Simulation summary

crystal, space group, system, theory, remark, result
methylated amorphous SiO2 with 2.8 Si-CH3/nm² and 1.4 OH/nm² (model of SiOCH), -, "reaction O-H* + SiH2(NEt2)2 → O-SiH(NEt2)2* + H2 (SiH2(NEt2)2 = bis(diethylamino)silane), 1.45 nm² cell", r2SCAN+rVV10, one patch of a glass that a learned potential made; the slab may have a lower form, Bader charge on the reacting O atom in the transition state -1.54 e; Bader charge on the reacting Si atom in the transition state 3.07 e
bare Cu(111), -, "HfCl4 adsorbed, 0.88 nm² cell, gas at 10 Pa", transition-state theory on r2SCAN+rVV10, -, "log₁₀ of the equilibrium fractional surface coverage of the undissociated molecule at 250 °C, reactions excluded -1.5"
"Si(100)-(2×1) with coadsorbed NH2 and H (one pair per dimer, all NH2 along one edge of the dimer row)", -, "gain peak (mostly the antisymmetric N-H stretch of weakly hydrogen-bonded NH2 bonded to Si) in the infrared difference spectrum (after less before, reacting groups only, field normal to the surface, 20 cm-1 line width) of the step N-H* + SiMe3(NMe2) → N-SiMe3* + HNMe2, 1.2 nm² cell", r2SCAN+rVV10, "not checked against measurements; this method's intensities are noisy on Si and Ge, and weak ones by twofold or more; the product may have lower forms", "IR intensity gain per cell, expressed as a single line of equal peak height 6.2 km/mol"
monoclinic hafnia, #14, "interstitial nickel atom (Ni_i), charge -1, spin 1/2, about C1 symmetry, nucleus: O with 1 Ni at 1.94 Å and 3 Hf at 2.07 to 2.15 Å, 1.94 Å from the atom with the most spin", PBEsol on HSE06 geometries, this charge is never the stable one, ¹⁷O isotropic hyperfine coupling constant -23.5 MHz; anisotropic part b of the ¹⁷O hyperfine interaction (A∥ = a_iso + 2b) -10.8 MHz; ¹⁷O quadrupolar coupling constant CQ -2.33 MHz; Voronoi spin population of the atom 0.064 electrons
pair of neutral Y and Tl atoms in vacuum, -, "lowest electronic state found, spin-unrestricted", scalar-relativistic r2SCAN, -, spin-squared expectation value ⟨S²⟩ at 2.4 Å 2.49; spin-squared expectation value ⟨S²⟩ at 2.6 Å 2.44
low-density a-InGaZnO4 (ρ = 5.53 g/cm³), -, "O atom (bonded to 2 Ga and 2 Zn; to 1 Ga and 2 Zn without the defect; 2.35 Å from the defect) at interstitial H (charge -1; as H on metal; nearest metals Ga at 1.6 Å, Zn at 1.7 Å, Ga at 3.1 Å, Ga at 3.1 Å and Ga at 3.1 Å)", DFT (r2SCAN), such values missed their lab check; a learned potential made the glass; usually not the lowest form at this charge, C_Q(¹⁷O) 2.84 MHz; EFG tensor asymmetry 0.75
"ruthenium (0001) surface, bare before adsorption, with 4.0 × 10¹⁴ H atoms/cm² adsorbed", -, 0.76 nm² cell, r2SCAN+rVV10, from a provisional projection, "initial mean ICOHP of intact Ru–Ru backbonds, surface Ru later bonded to 1 added H -1.57 eV; post-modification mean ICOHP of surviving Ru-Ru back bonds at surface Ru bonded to 1 added H -1.51 eV"
gaseous ZrCpBr, -, name: bromo(cyclopentadienyl)zirconium, ωB97M-V//ωB97X-D3(BJ), not checked against measurements, vertical ionization energy 6.26 eV; adiabatic ionization energy 6.24 eV; vertical electron affinity EA_v 0.65 eV
SiCl adlayer on Si-terminated NiSi2(111), -, 1.15 nm² cell, rev-vdW-DF2, not checked against measurements; lies above a mixture of thinner and denser layers in rev-vdW-DF2, "adlayer formation energy per adsorbate at 1.7 nm⁻², from SiH4(g), HCl(g) and H2(g) -1.16 eV; adlayer formation energy per adsorbate at 6.1 nm⁻², from SiH4(g), HCl(g) and H2(g) -1.15 eV; adlayer formation energy per adsorbate at 9.5 nm⁻², from SiH4(g), HCl(g) and H2(g) -0.94 eV"
amorphous In-Zn oxide (In:Zn = 1:5), -, "O atom (bonded to 2 In and 1 Zn; to 2 In and 2 Zn without the defect; 2.70 Å from the defect) at interstitial H (charge -1; as H on metal; nearest metals Zn at 1.6 Å, Zn at 1.7 Å, Zn at 2.7 Å, Zn at 2.7 Å and Zn at 2.8 Å)", DFT (r2SCAN), "not checked against measurements; a learned potential made the glass; usually not the lowest form at this charge; without the cell's charged background, about 0.2 eV higher per unit of positive charge; with the core hole its sign may differ", "initial-state ΔBE(O 1s) vs. the O mean in the defect-free film -0.20 eV; initial-state contribution to the O 1s binding energy shift, referenced to the same atom with no defect present -0.51 eV"
amorphous In-Ga-O with In:Ga = 1:1, -, "O atom (bonded to 2 In and 1 Ga; to 3 In and 1 Ga without the defect; 1.61 Å from the defect) at interstitial H (charge -1; as a hydroxyl; nearest metals Ga at 2.6 Å, In at 2.6 Å, In at 2.6 Å, In at 2.7 Å and In at 3.2 Å)", DFT (r2SCAN), "such values missed their lab check; a learned potential made the glass; it may ionize in a larger cell; metals trap two of the electrons, and in HSE06 such forms are almost never as stable as charge +1", C_Q(¹⁷O) 3.47 MHz; EFG tensor asymmetry 0.46
reaction Ta((CH3)3CNH)(NH)* → Ta((CH3)3CNH)N* + H* on N-terminated ε-TaN(10-11), -, -, rev-vdW-DF2, this method missed its lab check, "forward barrier Ea,fwd, referenced to the adsorbed reactant 0.73 eV"
zinc-blende gallium phosphide, #216, "native gallium interstitial (Ga_i), charge +2, spin 1/2, about Td symmetry, nucleus: P with 4 Ga at 2.35 to 2.36 Å, 9.74 Å from the atom with the most spin, mean of 12 alike", PBEsol on HSE06 geometries, -, Voronoi spin population of the atom 0.004 electrons
the aqueous cleavage of the Si-C bond of SiF3-CH2SiH3 (a cluster model of SiC or SiCO) by HF2⁻, -, "3 further explicit waters, etchant at 1 mol/L, associative path", ωB97M-V/SMD//B3LYP-D4, this method missed its lab check; the change with temperature is unreliable, Δ‡G at 80 °C (greatest increase from the reactants or any preceding local minimum) 113.4 kJ/mol; log10 of the per-bond transition state theory rate in s⁻¹ at 80 °C in 1 M etchant -3.9
wurtzite AlN with Zn on 8.33% of the cation sites and Ti on 8.33% of the cation sites, -, "(0001) film at +3% biaxial strain, one quasi-random Al40Zn4Ti4N48 cell", DFT (r2SCAN), the same calculation in r2SCAN+rVV10 missed its lab check, "high-frequency dielectric constant perpendicular to the c axis 4.78; ε∞,∥ 5.14"
disilicon dinitride oxide, #36, "interstitial silver atom (Ag_i), in the growth that favours it most, with chemical potentials relative to the elements of 0 eV for Ag", r2SCAN with HSE06 band edges, a lower state may be missing; not checked against measurements, defect formation energy at the valence band maximum (q = +1) -0.80 eV; defect formation energy at the valence band maximum (q = 0) 4.18 eV; defect formation energy at the valence band maximum (q = -1) 9.12 eV; E_form (EF at midgap) 2.51 eV